crystal & space group & case & theory & remark & result \\
\hline
Cu$_{3}$AsS$_{4}$ & P-43m & - & r²SCAN & - & single-axis rms displacement u$_{rms}$ (Cu, 298 K) 0.118 Å; single-axis rms displacement u$_{rms}$ (As, 298 K) 0.086 Å; single-axis rms displacement u$_{rms}$ (S, 298 K) 0.097 Å \\
MgCd$_{2}$O$_{3}$ & Cc & - & r²SCAN & signs depend on the cell's orientation & NLO coefficient d33 -29.0 pm/V; NLO coefficient d12 -15.5 pm/V; NLO coefficient d11 14.0 pm/V; NLO coefficient d31 9.90 pm/V; NLO coefficient d32 9.59 pm/V; NLO coefficient d13 -1.44 pm/V \\
BaMg$_{5}$Bi$_{4}$ & P-3m1 & - & r2SCAN+rVV10 & - & Ba-projected mean phonon frequency 82 cm^-1; Mg-projected mean phonon frequency 186 cm^-1; Bi-projected mean phonon frequency 70 cm^-1 \\
SrRuOsO$_{6}$ & P312 & calculated at 300 K & r²SCAN & - & κ$_{ph}$ ∥ a 6.4 W/(m K); κ$_{L}$,b 6.4 W/(m K); phonon thermal conductivity parallel to c 3.1 W/(m K) \\
ZrSiTe (zirconium silicon telluride) & P4/nmm & - & r²SCAN & - & Drude plasma frequency 3.5 eV; root mean square electron velocity on the Fermi surface 0.70 ×10⁶ m/s; density of states at the Fermi level for both spins 0.22 per eV per atom; λ$_{e}$-ph 0.20; λ$_{tr}$ 0.22; λ$_{tr}$-weighted median phonon energy 27 meV \\
CoGa2S4 & I-4 & - & r²SCAN & - & average on-site IFC (Co) 146 N/m; average on-site IFC (Ga) 181 N/m; average on-site IFC (S) 155 N/m \\
CaZn$_{2}$Sb$_{2}$ & P-3m1 & positive charge carriers (holes) & HSE06 + SOC & - & 900 K Seebeck coefficient when doped to 1e+18 carriers per cubic centimeter -81 μV/K; 900 K Seebeck coefficient when doped to 1e+19 carriers per cubic centimeter 88 μV/K; 900 K Seebeck coefficient when doped to 1e+20 carriers per cubic centimeter 140 μV/K \\
CsAs3O8 & C2/c & holes & r2SCAN + SOC & - & 600 K Seebeck coefficient when doped to 1e+18 carriers per cubic centimeter 709 μV/K; 600 K Seebeck coefficient when doped to 1e+19 carriers per cubic centimeter 511 μV/K; 600 K Seebeck coefficient when doped to 1e+20 carriers per cubic centimeter 313 μV/K; 600 K Seebeck coefficient when doped to 1e+21 carriers per cubic centimeter 118 μV/K \\